Simulation summary

| formula | symmetry | theory | remark | highest optical phonon frequency at Γ [cm^-1] |
|---|---|---|---|---|
| C<sub>4</sub>Cr<sub>2</sub>NbTa | R-3m, rhombohedral | DFT-PBEsol | without LO-TO splitting | 695 |